Computed values

LDA run on rhombohedral PbSiAs₂ (R3m, No. 160), biaxially strained by +1.5% in the (0001) plane (remark: without LO-TO splitting) finished: highest phonon wavenumber at q = 0 (without LO–TO splitting) = 433 cm-1
PBE+U run on monoclinic Eu₂Pd₂In (C2/c, No. 15) finished: highest spin moment of any atom = 6.750 Bohr magnetons
r2SCAN run on Sr2ZnH6 (I4/mmm) finished: calculated smallest valence-to-conduction band gap at the same k-point = 3.052 eV
PET-OMAD-S (machine-learned potential) run on hexagonal Hf₃Ti₂Ga₃ (P6₃/mcm, No. 193), biaxially strained by -1.2% in the (0001) plane finished: volume = 17.4 Å3/atom
PBEsol run on Na2SnO2 (P212121) finished: Hill shear modulus = 23.46 GPa, E_Hill = 56.97 GPa, isotropic Poisson ratio (VRH) = 0.214, aggregate compressional wave velocity VP = 4.019 km/s, aggregate shear-wave velocity VS = 2.423 km/s
r2SCAN run on monoclinic Zn₄Te₃S (Cm, No. 8) finished: formation enthalpy = -0.61 eV atom⁻¹
PW91 run on orthorhombic CuTaS₃ (Pnma, No. 62), biaxially strained by -1.2% in the (001) plane (remark: doubtful: the gap is so narrow that the bands may be inverted) finished: directionally averaged hole effective mass (harmonic mean) = 1.665 m₀
PBEsol run on tetragonal tungsten monoboride, -4.5% uniaxial deformation along [001], cell otherwise fixed finished: average DOS within approximately ±0.2 eV of the Fermi level = 0.290 states/eV per atom, energy relative to the unstrained structure = 46.50 meV per atom, uniaxial stress (tension positive) = -34.12 GPa